We ran PBEsol on CuCr4AlSe8 (F-43m) (+2% uniaxial strain along [110], other dimensions held) and found that its magnetic moment per atom is 0.9 μB per atom.
We ran LDA+SOC on V2Mo2SeTe7 (P3m1) and found that its magnetic moment per atom is 0.1 μB per atom.
We ran AM05 on trigonal MgMnF6 (P312, No. 149) and found that its magnetic moment per atom is 0.4 μB per atom.
When tetragonal Fe2TlSe2 (I4/mmm, No. 139) is calculated with revTPSS, the magnetic moment per atom is 1.1 μB per atom.